DFT results

RPBE ΔSCF on r2SCAN+rVV10 geometries run on clean Ru(0001), Ru atom (bonded to 4 O, and to Ru of the surface) of intact adsorbed RuO4, at a coverage of 0.99/nm² (remark: its lab check passed, but had no case like this; partly dissociated, with a bond stretched by over 18%; at best metastable, as a reacted form is lower; less sure for a transition metal in a compound) finished: Ru 3d5/2 BE (vs. EF, one-point calibration to experiment) = 281.19 eV, ruthenium 3d5/2 core-electron binding energy shift (ΔCEBE) from the same level in the substrate = 1.19 eV